DFT results

[GGA-PBEsol] AgSe2Te [#139] (remark: doubtful: the cell and its end members may not have kept one structure): AgTe3–AgSe3 mixing energy (Im-3m endmembers as reference) = -27.35 meV/atom